First-principles data

We ran r2SCAN+rVV10 on a surface Zr atom (bonded to 7 O and H, and to Si of the adsorbate; 1.2 Å below the adsorbate-free surface's top heavy atom) beside reacted SiH2I2 (split into SiH2 (on O and Zr), I (on Zr) and I (with no bond to the surface)) on hydroxylated (-111) face of monoclinic-phase ZrO2 bearing 4.5 bridging OH groups per square nanometer (adsorption density 0.75 nm⁻²) (remark: other products may be lower) and found that its shortest bond length Zr-O is 2.03 Å, its longest bond length Zr-O is 2.65 Å, its bond length Zr-H is 2.27 Å and its bond length Zr-Si (to the adsorbate) is 3.07 Å.